When Se_P (site 4 of 5) in In6P5As [P1] (on 1 of 10 sublattice sites) is calculated with DFT-PBEsol (remark: doubtful: it includes the strain energy of another functional's geometry), the substitution energy is 0.01 eV.